Simulation summary

## RbLiSnSe2 in C2/m
r²SCAN+rVV10 results
E_f: -1.05 eV per atom

## C9H10CeNO12 in P-1
r²SCAN+rVV10 results
E_f: -1.07 eV per atom

## Ir3Zn22 in C2/m
DFT (r2SCAN) results
E_f: -0.19 eV per atom

## Y2Ni3AuSn4 in P-4m2
DFT (r2SCAN) results
E_f: -0.50 eV per atom

## La3AmO7 in Cmcm
DFT (r2SCAN) results
E_f: -3.44 eV per atom

## KCuFe(PO4)2 in P21/c
r²SCAN+U results
E_f: -2.18 eV per atom

## Y4Pd3Pt in Pmm2
DFT (r2SCAN) results
E_f: -1.03 eV per atom

## Fr2HgCl2F2 in I4/mmm
r²SCAN+rVV10 results
E_f: -2.08 eV per atom

## CaCuO2 in C2/m
r²SCAN+U results
E_f: -2.02 eV per atom

## YbRe3O12 in P6_3/m
DFT (r2SCAN) results
E_f: -2.06 eV per atom

## C18H28N2O9 in C2
r²SCAN+rVV10 results
E_f: -0.36 eV per atom

## Sc8P3OS3 in R-3m
DFT (r2SCAN) results
E_f: -1.90 eV per atom

## Sr3Ga2 in P4/mbm
DFT (r2SCAN) results
E_f: -0.36 eV per atom

## Tl2AgCdBr5 in Cmc21
r²SCAN+rVV10 results
E_f: -0.86 eV per atom

## Mg5In2Sn in I4/mmm
DFT (r2SCAN) results
E_f: -0.12 eV per atom

## ScHf2Ir3 in P4/mmm
DFT (r2SCAN) results
E_f: -1.02 eV per atom